First-principles data

compound & symmetry & system & theory & average volume per atom [Å3/atom] \\
\hline
SrAgGaN & P4/nmm & - & r2SCAN meta-GGA & 19.0 \\
Ge3 S2 Se2 Sn1 & #160 & (0001) biaxial strain, ε = -1.5% & PET-OMat-S (machine-learned potential) & 23.6 \\
Ni5 Ta1 & #189 & uniaxial strain ∥ [0001]: -4.5% & HSE06 hybrid DFT & 11.3 \\
Bi1 N1 O1 Th2 & #156 & - & DFT-LDA & 21.2 \\